Simulation summary

Within r²SCAN+rVV10, a full inhibitor layer of aniline (bound by aniline + OH* → C6H6N* + H2O) on amorphous TiO<sub>2</sub> with 4.1 OH/nm² (1.46 nm² supercell, coverage of 2.7 molecules/nm²) (remark: one patch of a glass that a learned potential made; the full layer is unfavourable at 200 °C and 100 Pa) is found to have an average N-Ti bond length to the surface of 2.01 Å, a mean net Bader charge of the largest adsorbed fragment per molecule of -0.46 e and an inhibitor-induced change in the dipole moment of the cell, relative to the uninhibited surface, positive if its positive end points away from the surface of 0.49 e Å.